Simulation summary

* amorphous Si₃₆N₂₂C₂₈H₅₄ (SiCN:H, [H] = 39 at.%), reaction Si-N + H2S → Si-SH + H-N of one molecule with one Si-N bond, at one representative 1.73 Å Si–N bond, attacked Si coordinated by 2 N and 2 C, leaving N by 1 H and 2 Si at 121° and 123° to that bond: r2SCAN+rVV10 (remark: barely checked against measurements; the glass is a bond-switching model; probably about 0.2 eV too low, to judge by coupled cluster on molecules; the attacked bond doesn't fully break) transition-state energy (relative to the free gas and the empty glass) 1.50 eV, activation barrier (from the molecule's lowest state beside the bond) 1.83 eV